First-principles data

1. hydroxylated α-cristobalite SiO2(101) (single silanols, 4.9 OH/nm²), reaction O-H* + GeH4 → O-GeH3* + H2 (first ligand exchange), cell area 1.63 nm²: HSE06-D3(BJ)//r2SCAN+rVV10 with a CCSD(T) cluster correction (remark: not checked against measurements) energy change on reactant adsorption (adsorbed minus separated) -0.26 eV, reaction energy from separated reactants to separated products -0.26 eV, relative energy of the adsorbed product state before desorption (separated reactants = 0) -0.34 eV, E_des of the gas-phase product 0.08 eV
2. bare (111) surface of cubic bixbyite Y2O3, etch step CH3F(g) → CH3 (on 1 O) + F (on 3 Y) (CH3F breaking its C-F bond), cell area 1.94 nm²: r2SCAN+rVV10 (remark: not checked against measurements) energy change on adsorption of the intact reactant (negative if bound) -0.79 eV, energy change on forming the product from the separated reactants -3.01 eV